When orthorhombic Y2OS2 (Ibam, no. 72) is calculated with r2SCAN, the energy of formation is -2.94 eV/atom. When orthorhombic LaYNiCu (Amm2, no. 38) is calculated with LDA, the energy of formation is -0.26 eV/atom. When WPt (Pmma) is calculated with r2SCAN, the energy of formation is -0.24 eV/atom. We ran r2SCAN on monoclinic AuSn2Bi3 (Cc, no. 9) and found that its energy of formation is 0.11 eV/atom. When cubic SrY2Se4 (Fd-3m, no. 227) is calculated with r2SCAN, the energy of formation is -2.20 eV/atom. We ran PET-MAD-S 1.6 (machine-learned potential) on monoclinic TiVTa2C4 (P2/m, no. 10) and found that its energy of formation is -0.79 eV/atom. When tetragonal PdIrGeSi (P4mm, no. 99) is calculated with LDA, the energy of formation is -0.30 eV/atom. We ran r2SCAN on orthorhombic BaCaGeBi (Pmmm, no. 47) and found that its energy of formation is -0.61 eV/atom. When Ti2TaWC4 (P2/m) is calculated with optB88-vdW, the energy of formation is -0.71 eV/atom. We ran r²SCAN-L on trigonal Al3In3P4As2 (P3m1, no. 156) and found that its energy of formation is -0.48 eV/atom. When orthorhombic Mg3Te2Se (Immm, no. 71) is calculated with SevenNet-l3i5 (machine-learned potential), the energy of formation is -0.92 eV/atom. When trigonal HfNb3C2N2 (P3m1, no. 156) is calculated with MACE-MPA-0 (machine-learned potential), the energy of formation is -0.72 eV/atom. When orthorhombic ordered In0.6Ga0.4As0.2Sb0.8 (Imm2, no. 44) is calculated with r2SCAN, the energy of formation is -0.25 eV/atom. We ran rev-vdW-DF2 on tetragonal Y3Pt2Ga (P4/mmm, no. 123) and found that its energy of formation is -1.03 eV/atom. We ran r2SCAN on tetragonal SrAgPdSi2 (I-4m2, no. 119) and found that its energy of formation is -0.51 eV/atom. When orthorhombic Mg2PtO4 (Cmmm, no. 65) is calculated with LDA (remark: doubtful: it includes the strain energy of another functional's geometry), the energy of formation is -2.11 eV/atom.